Q: What does optB88-vdW give for Bi substituting for Pb (site 2 of 5) in Pb5Sn2Se2Te5 in Cm (1 in 15) (remark: doubtful: it includes the strain energy of another functional's geometry)?
A: The substitution energy E_sub is 1.1 eV.

Task: estimate the mBEEF result for Sb substituting for Mo in MoAl5 in P6322 (1 in 8) (remark: doubtful: it includes the strain energy of another functional's geometry).
Answer: substitution energy E_sub 4.0 eV